First-principles data

HSE06+D3 predicts that Ba2SmInSe5 (Cmc21) (remark: 4f levels left out) has a theoretical band gap of 1.99 eV.